Simulation summary

r2SCAN+rVV10 predicts that cubic BP(110) on top of cubic Si(110) has a work of separation of 2.81 J/m², a shortest distance across of 1.99 Å and an interface dipole of 0.476 eV.
r2SCAN+rVV10 gives hexagonal Ta4AlC3(0001) on top of cubic GaP(110) a shortest distance across of 2.51 Å and an interface dipole of 0.576 eV.
r2SCAN+rVV10 with HSE06 band edges gives cubic SrZrO3(110)/pyrochlore Ca2Ta2O7(110) a valence offset (film less substrate) of -0.486 eV and a conduction offset (film less substrate) of 0.651 eV.
r2SCAN+rVV10 gives 1L-MoSi2N4 on an Y(10-10) electrode a unrelaxed work of separation of 0.543 J/m², a spacing of 2.56 Å, a work function of the contact of 3.44 eV and a change of vacuum level on adding the sheet of -0.111 eV.